{"formula": "α-cristobalite SiO2(101) slab bearing 4.9 single silanols (≡Si-OH) per square nanometer of surface", "case": "band of the rock of CH2 bonded to two C (the lower in wavenumber of 2 such; one mode per cell) at the reacting site after the step O-H* + Ir(MeCp)(chd) → O-Ir(chd)* + MeCpH (chd = 1,3-cyclohexadiene), 1.6 nm² supercell", "xc": "PBEsol", "remark": "such values missed their lab check in r2SCAN+rVV10; the product may have lower forms", "harmonic wavenumber [cm-1]": 762}